Computed values

Formula & Symmetry & Case & Method & Remark & Result \\
\hline
Mo1 Ta1 W6 & Cmmm & neutral Mo monovacancy, relative to the pure elements, supercell of 32 atoms & hybrid DFT (HSE06) & doubtful: it includes the strain energy of another functional's geometry & formation energy E_f 4.99 eV \\
Cd1 Ce2 Pd2 & P4/mbm & - & DFT (r2SCAN) & - & net spin moment 0.36 μ_B/atom \\